ωB97X-D3(BJ) gives gaseous Ga(MeCp)Me2⁻ (doublet, anion of: dimethyl(methylcyclopentadienyl)gallium) a min. Hirshfeld spin on one Me ligand of 0.09 and a highest spin population of a single coordinated methyl group from Hirshfeld analysis of 0.10.

ωB97X-D3(BJ) gives gaseous Nb(O)Me3⁺ (doublet, cation of: trimethyloxoniobium) a min. Hirshfeld spin on one Me ligand of 0.00 and a highest spin population of a single coordinated methyl group from Hirshfeld analysis of 0.79.

ωB97X-D3(BJ) predicts that gaseous HfCpMe3⁺ (doublet, cation of: (cyclopentadienyl)trimethylhafnium) has a min. Hirshfeld spin on one Me ligand of 0.01 and a highest spin population of a single coordinated methyl group from Hirshfeld analysis of 0.81.